When an O atom (bonded to 2 In and 2 Zn; 3.33 Å from the defect) at an O vacancy (charge +2; the missing O was bonded to 2 In and 2 Zn; nearest metals Zn at 2.4 Å, In at 2.5 Å, Zn at 2.7 Å, In at 2.8 Å and Zn at 2.9 Å) in amorphous indium-zinc oxide (1:1 In:Zn) is calculated with LAK on r2SCAN geometries (remark: such values missed their lab check; a learned potential made the glass), the ¹⁷O C_Q is -2.36 MHz.
When an O atom (bonded to 2 In, 1 Ga and 1 Zn; 2.91 Å from the defect) at an O vacancy holding one H (charge -1; as H on metal; the missing O was bonded to 1 In and 2 Zn; nearest metals Zn at 1.7 Å, Zn at 1.9 Å, In at 2.3 Å, Ga at 3.3 Å and Ga at 3.7 Å) in amorphous mixed oxide of indium, gallium and zinc in the atomic proportions 1:2:1 is calculated with HSE06 on r2SCAN geometries (remark: such values missed their lab check; a learned potential made the glass; metals trap two of the electrons, and in HSE06 such forms are almost never as stable as charge +1), the ¹⁷O C_Q is 1.91 MHz.